Calculated properties

Calculations on monoclinic Pb2HgO2Cl2 in #12 with sX-LDA yield a computed smallest direct gap of 3.241 eV.

With HSE06, we obtain for the (001) face of tetragonal Fr5HF4 in #87 (film 9.2 angstroms in thickness) a computed smallest direct gap of 3.226 eV.

Calculations on the (001) face of monoclinic Ba2NbN3 in #15 (film 13.1 angstroms in thickness) with HSE06 yield a computed smallest direct gap of 2.890 eV.

With HSE12s, we obtain for a 2D sheet of monoclinic SbSeCl in #11 (layer number N = 1) a computed smallest direct gap of 2.000 eV.

Calculations on the (001) surface of CdHgTe2 in Pnma (18.0 Å film) with HSE06 yield a computed smallest direct gap of 1.520 eV.

Calculations on the (100) face of tetragonal CaYSe2F in #129 (film 4.0 angstroms in thickness) with r²SCAN+D3(BJ)-ATM yield a computed smallest direct gap of 2.412 eV.

Calculations on a 2D sheet of rhombohedral Al2B4N5P in #146 (thickness of 2 layers) with HSE12s yield a computed smallest direct gap of 2.079 eV.

With LDA, we obtain for CaO2 in Immm a computed smallest direct gap of 2.380 eV.

Calculations on a 2D sheet of rhombohedral HfSnPtSe6 in #146 (thickness of 3 layers) with SOGGA yield a computed smallest direct gap of 1.044 eV.

Calculations on the (010) face of monoclinic K2HSBr in #11 (film 7.2 angstroms in thickness) with HSE12s yield a computed smallest direct gap of 3.937 eV.

Calculations on the (001) face of cubic cadmium hexafluorozirconate (CdZrF6) in #225 (film 16.9 angstroms in thickness) with PBEsol yield a computed smallest direct gap of 5.661 eV.

Calculations on the (110) face of monoclinic AuO in #14 (film 14.0 angstroms in thickness) with HSE06 yield a computed smallest direct gap of 0.933 eV.